First-principles data

Within rev-vdW-DF2, Bi2CdMgNaRb (No. 25) (remark: doubtful: it includes the strain energy of another functional's geometry) is found to have an E_form of -0.37 eV/atom.
Ni4SbZr (No. 216) (under biaxial strain of -1.2% in the (001) plane) was studied in SOGGA, where its magnetization M equals 0.16 μB per atom.
GeO4Ru (No. 65) (cell parameters taken from RuWO4) was studied in WC, where its D(E) averaged from about 0.2 eV below to about 0.2 eV above EF equals 0.627 states/eV per atom.
Within PET-OMat-S (machine-learned potential), As4Cd2GeSn (No. 42) is found to have an atomic volume of 28.0 Å³ per atom.
Mn3Pt (P-4m2) (+1.5% biaxial strain in the (100) plane) was studied in DFT-PBEsol, where its magnetization M equals 0.00 μB per atom.
Within SevenNet-0 (machine-learned potential), Fe2Sb3 (No. 167) (remark: doubtful: it relaxed to a cell whose proportions differ from the given one's by over 8%) is found to have a compression modulus of 103 GPa.
Within DFT-HSE06, Cu3HgTe4 (No. 215) is found to have a theoretical band-gap energy of 0.00 eV.
Within rVV10, CuIO (No. 33) is found to have an atomic volume of 25.3 Å³ per atom.
CoFe8MnPd2 (No. 107) was studied in MACE-MPA-0 (machine-learned potential) (remark: without LO-TO splitting), where its highest phonon wavenumber at q = 0 (without LO–TO splitting) equals 241 1/cm.
In experiments on In2Te3 (α, cubic, F-43m), the electron mass is 0.7 m_e. Within DFT (LDA), In2Te3 (indium(III) telluride) (No. 109) (remark: doubtful) is found to have an electron band mass of 0.37 m0.
Within SOGGA, AlCdZr2 (No. 123) (cell parameters taken from Zr2ZnAl) is found to have a theoretical band-gap energy of 0.00 eV.
LaBi (lanthanum bismuthide) (No. 123) was studied in DFT (LDA) (remark: doubtful), where its D(E) averaged from about 0.2 eV below to about 0.2 eV above EF equals 0.503 states/eV per atom and its average band velocity magnitude at EF equals 3.466 10⁵ m/s.
When IrW3 (phase not stated) is measured, the band gap is 0 eV (a metal, no gap). Within DFT-HSE06, IrW3 (No. 223) is found to have a theoretical band-gap energy of 0.00 eV.
TaTi (P4/nmm) (+3% biaxial strain in the (100) plane) was studied in SCAN, where its D(E) averaged from about 0.2 eV below to about 0.2 eV above EF equals 1.745 states/eV per atom, its average band velocity magnitude at EF equals 3.203 10⁵ m/s, its strain-induced change in total energy equals 15.40 meV/atom and its mean in-plane stress (negative in compression) equals 4.753 GPa.
Cd2O5U (No. 15) (under biaxial strain of +2% in the (001) plane) was studied in DFT-r2SCAN, where its strain-induced change in total energy equals 3.600 meV/atom and its mean in-plane stress (negative in compression) equals 2.044 GPa.
CdCu3Mg2Y3 (No. 38) (ε_biax = -2.25% in the (001) plane, all other strains zero) was studied in DFT-HSE06, where its D(E) averaged from about 0.2 eV below to about 0.2 eV above EF equals 0.621 states/eV per atom, its strain-induced change in total energy equals 10.30 meV/atom and its mean in-plane stress (negative in compression) equals -3.562 GPa.
C6H6Se4 (No. 4) (at 2 GPa) was studied in DFT-r2SCAN, where its theoretical band-gap energy equals 0.85 eV.
Within OFR2, MgNOY (No. 29) is found to have a theoretical band-gap energy of 0.88 eV.
Within DFT-PBEsol, CdPb2SnTe4 (No. 160) (at 1 GPa) (remark: doubtful: the gap is so narrow that the bands may be crossed or inverted) is found to have a theoretical smallest direct gap of 0.442 eV.
Within vdW-DF2, LaO6V2 (No. 12) is found to have a theoretical band-gap energy of 0.00 eV.
BeSe4Zn3 (No. 215) (under uniaxial strain of +1.5% in the [001] direction) was studied in DFT-HSE06, where its theoretical smallest direct gap equals 2.872 eV, its directional harmonic mean hole mass ⟨1/mh*⟩⁻¹ equals 0.366 m0, its strain-induced change in total energy equals 0.934 meV/atom and its applied uniaxial stress (σ > 0 for tension) equals 0.942 GPa.
Experimentally, UAs2 (P4/nmm) has a formation enthalpy of -251 kJ/mol (298 K). UAs2 (uranium diarsenide) (No. 62) was studied in DFT-HSE06 (remark: doubtful: it includes the strain energy of another functional's geometry), where its E_form equals -1.05 eV/atom.
Mo2Ta2W3 (No. 166) (under biaxial strain of +2% in the (0001) plane) was studied in HSE12s, where its atomic volume equals 16.4 Å³ per atom.
Within MS-B86bl, Co4IrTi (No. 216) (under uniaxial strain of +1.2% in the [001] direction) (remark: doubtful) is found to have a D(E) averaged from about 0.2 eV below to about 0.2 eV above EF of 0.923 states/eV per atom, a spin polarization ratio near the Fermi energy of -49.20 % and a largest local spin magnetic moment μ_spin of 1.656 Bohr magnetons.
Within DFT-HSE06, Fe4HfZr (No. 216) (cell parameters taken from HfFe4Pd) is found to have a magnetization M of 1.33 μB per atom.
Within LAK, AlInN3Sc (No. 156) (ε = +2.4% along [0001], all other strain components zero) is found to have a directional harmonic mean hole mass ⟨1/mh*⟩⁻¹ of 0.606 m0.
AlAs3Ga3N (No. 156) was studied in DFT-HSE06, where its atomic volume equals 19.9 Å³ per atom.
Within DFT-r2SCAN, half-Heusler GePtTi (No. 216) (under uniaxial strain of +0.75% in the [110] direction) (remark: doubtful) is found to have an electron band mass of 0.57 m0.
AsBiPd6 (No. 166) (ε = +1.5% along [0001], all other strain components zero) was studied in DFT-PBEsol, where its D(E) averaged from about 0.2 eV below to about 0.2 eV above EF equals 0.619 states/eV per atom, its strain-induced change in total energy equals 2.538 meV/atom and its applied uniaxial stress (σ > 0 for tension) equals 3.308 GPa.
AuLa2LiO2S2 (No. 115) was studied in TM, where its theoretical band-gap energy equals 1.59 eV.
Sn3Br4I2 (P-3m1) (-2% biaxial strain in the (0001) plane) was studied in DFT (LDA), where its directional harmonic mean hole mass ⟨1/mh*⟩⁻¹ equals 1.222 m0.
Within HSE06+D3, C6H6N4O2 (P-1) (-3% biaxial strain in the (001) plane) is found to have a theoretical smallest direct gap of 3.998 eV, a strain-induced change in total energy of 1.958 meV/atom and a mean in-plane stress (negative in compression) of -0.849 GPa.